Computed values

gas-phase reaction Al(EtCp)I2 → Al(cyclo[C(CH2)CHCHCHCH])I2 + CH3 / a collision-limit estimate on ωB97M-V//PBE0-D3(BJ) with Lindemann falloff (remark: not checked against measurements) / log10 of the upper limit to the rate constant in s⁻¹ at 300 °C in 100 Pa of N$_{2}$ -11.8
gas-phase reaction Zn(C2H5)Br → ZnBr + C2H5 / a collision-limit estimate on PBE0-D3(BJ) with Lindemann falloff (remark: not checked against measurements) / log10 of the upper limit to the rate constant in s⁻¹ at 300 °C in 100 Pa of N$_{2}$ -6.9
gas-phase reaction CoF2 → CoF + F / a collision-limit estimate on PBE0-D3(BJ) with Lindemann falloff (remark: not checked against measurements) / log10 of the upper limit to the rate constant in s⁻¹ at 300 °C in 100 Pa of N$_{2}$ -35.9
gas-phase reaction SiH3N(C(CH3)(NCH3))(CH3) → SiH3NC(CH3)(NCH3) + CH3 / a collision-limit estimate on r2SCAN-D4//PBE0-D3(BJ) with Lindemann falloff (remark: not checked against measurements; a species has a lower, rearranged form) / log10 of the upper limit to the rate constant in s⁻¹ at 300 °C in 100 Pa of N$_{2}$ -8.6
gas-phase reaction AlH2(CH3CH(CH3)O) → AlH(CH3CH(CH3)O) + H / a collision-limit estimate on CCSD(T)//PBE0-D3(BJ) with Lindemann falloff (remark: not checked against measurements) / log10 of the upper limit to the rate constant in s⁻¹ at 300 °C in 100 Pa of N$_{2}$ -15.6
gas-phase reaction WOI2 → WI2 + O / a collision-limit estimate on r2SCAN-D4//PBE0-D3(BJ) with Lindemann falloff (remark: not checked against measurements) / log10 of the upper limit to the rate constant in s⁻¹ at 300 °C in 100 Pa of N$_{2}$ -52.7
the gas-phase reaction AlH2(CH3) → AlH(CH3) + H / a collision-limit estimate on PBE0-D3(BJ) with Lindemann falloff (remark: not checked against measurements) / log10 of the upper limit to the rate constant in s⁻¹ at 300 °C in 100 Pa of N$_{2}$ -14.2
gas-phase reaction Cu(hfac)2 → Cu(hfac) + hfac, hfac: hexafluoroacetylacetonate / a collision-limit estimate on r2SCAN-D4//PBE0-D3(BJ) with Lindemann falloff (remark: not checked against measurements) / log10 of the upper limit to the rate constant in s⁻¹ at 300 °C in 100 Pa of N$_{2}$ -10.2
gas-phase reaction AlH2(dmap) → AlH(dmap) + H, dmap: 1-dimethylamino-2-propoxide / a collision-limit estimate on PBE0-D3(BJ) with Lindemann falloff (remark: not checked against measurements) / log10 of the upper limit to the rate constant in s⁻¹ at 300 °C in 100 Pa of N$_{2}$ -15.2
gas-phase reaction cyclo[CH2CH2CH2CH2CH2CH2CHCH] → cyclo[CH2CH2CH2CH2CH2CHCHCH] + H / a collision-limit estimate on ωB97M(2)//PBE0-D3(BJ) with Lindemann falloff (remark: not checked against measurements) / log10 of the upper limit to the rate constant in s⁻¹ at 300 °C in 100 Pa of N$_{2}$ -15.4
the gas-phase reaction CH2CCH2 → CH2CCH + H / a collision-limit estimate on ωB97M-V//PBE0-D3(BJ) with Lindemann falloff (remark: not checked against measurements) / log10 of the upper limit to the rate constant in s⁻¹ at 300 °C in 100 Pa of N$_{2}$ -18.3
the gas-phase reaction ScCp2Cl → ScCp2 + Cl / a collision-limit estimate on CCSD(T)//PBE0-D3(BJ) with Lindemann falloff (remark: not checked against measurements) / log10 of the upper limit to the rate constant in s⁻¹ at 300 °C in 100 Pa of N$_{2}$ -27.5
gas-phase reaction CH3NC(CH3)NCO → CH3NC(CH3)N + CO / a collision-limit estimate on ωB97M(2)//PBE0-D3(BJ) with Lindemann falloff (remark: not checked against measurements; a species has a lower, rearranged form; the products need a change of spin) / log10 of the upper limit to the rate constant in s⁻¹ at 300 °C in 100 Pa of N$_{2}$ -9.4
the gas-phase reaction Al(N(CH3)2)2(CH3O) → Al(N(CH3)2)(CH3N)(CH3O) + CH3 / a collision-limit estimate on ωB97M(2)//PBE0-D3(BJ) with Lindemann falloff (remark: not checked against measurements) / log10 of the upper limit to the rate constant in s⁻¹ at 300 °C in 100 Pa of N$_{2}$ -14.0
gas-phase reaction SiH2F2 → SiHF2 + H / a collision-limit estimate on ωB97M-V//PBE0-D3(BJ) with Lindemann falloff (remark: not checked against measurements) / log10 of the upper limit to the rate constant in s⁻¹ at 300 °C in 100 Pa of N$_{2}$ -22.1
the gas-phase reaction AlH2(iPr-amd) → AlH2(CH3) + CH3CH(CH3)NCNCH(CH3)CH3, iPr-amd: N,N'-diisopropylacetamidinate / transition-state theory on PBE0-D3(BJ) with Lindemann falloff (remark: the same calculation in ωB97M-V missed its lab check on main-group rates; the saddle lies below the separated products; a bond opens before this saddle, over an unknown barrier) / log10 of the upper limit to the rate constant in s⁻¹ at 300 °C in 100 Pa of N$_{2}$ -9.0